Simulation summary

r2SCAN+rVV10 gives a ruthenium-on-aluminum substitution (RuAl) in Al2SbAs in P-4m2 (chemically ordered alloy) a QTAIM charge of the Ru atom with the defect in the +1 charge state of -0.04 e and a QTAIM charge of the Ru atom with the defect in the 0 charge state of -0.05 e. r²SCAN predicts that a ruthenium-on-barium substitution (RuBa) in tetragonal BaTiO3 in P4mm (remark: the perfect host is probably unstable at 0 K; this charge state isn't settled) has a QTAIM charge of the Ru atom with the defect in the +6 charge state of 2.14 e.